Simulation summary

According to a mean-field microkinetic model on rev-vdW-DF2 (worse than guessing on published processes), thermal atomic layer deposition of Ru on Ru(0001) using Ru(CH2CHCHCH2)(CO)3, O2 and NH3, pulsed in that order (doses: 10 Pa for 2 s then 100 Pa for 10 s then 100 Pa for 10 s, with 5 s purges) (remark: this model missed its lab check; the precursor already loosens a ligand as it lands; the model has no sink for the precursor's carbon, so any that stays limits growth; self-limited growth) has a net Ru growth per cycle (200 °C) of 3.9 atoms/nm², a net Ru growth per cycle (300 °C) of 4.0 atoms/nm² and a net Ru growth per cycle (400 °C) of 4.5 atoms/nm².